CuHgCdInTe4 in I-4, temperature: 600, bands: hse06, carriers: holes, doping: 19 / perturbation theory (r2SCAN) / optical dielectric constant (AMSET input) 11.7